DFT results

formula	case	functional	remark	result
N_O in a-InGaZnO4	oxygen position formerly bound to gallium (1.84 Å), zinc (1.96 Å) and indium (2.19 Å)	HSE06 hybrid DFT	a learned potential made the glass; not checked against measurements, and a related check on crystals missed; one site in one model; includes a lasting rearrangement of the glass	reaction energy of filling the O vacancy (negative if favourable) (from ½N2, charge 0 when empty and -1 when filled, Fermi level at the conduction band minimum) 0.15 eV; reaction energy of filling the O vacancy (negative if favourable) (from ½N2, charge +2 when empty and -1 when filled, Fermi level at the conduction band minimum) 0.80 eV
Cl_O defect in a-In-Ga-Zn-O with a cation ratio of In:Ga:Zn = 4:1:1	O site originally coordinated by four In atoms at 2.12, 2.15, 2.17 and 2.20 Å	HISS	a learned potential made the glass; not checked against measurements; one site in one model	reaction energy of filling the O vacancy (negative if favourable) (from ½Cl2, charge 0 when empty and +1 when filled, Fermi level at the conduction band minimum) -1.89 eV; reaction energy of filling the O vacancy (negative if favourable) (from ½Cl2, charge +2 when empty and +1 when filled, Fermi level at the conduction band minimum) -0.86 eV